First-principles data

r²SCAN predicts that HoO₆TaTi (space group Pna2₁) (remark: without LO-TO splitting) has a highest-frequency Γ mode without LO–TO splitting of 860 1/cm.

r²SCAN+D4 predicts that GaGe₂Te (space group R3m) has an atomic volume of 26.5 Å3/atom.